DFT results

Calculations on In2GaNAs2 [Imm2] with optB88-vdW yield an atomic volume of 22.8 Å³/atom. Calculations on CaO2 [Cmcm] with r2SCAN yield an atomic volume of 14.1 Å³/atom. With optB88-vdW, we obtain for CaIr2PSi [I4mm] an atomic volume of 16.7 Å³/atom. With PET-OMAD-S (machine-learned potential), we obtain for GaGe3Ti2 [Amm2] ((001) plane strained biaxially by +1.6%) an atomic volume of 15.9 Å³/atom.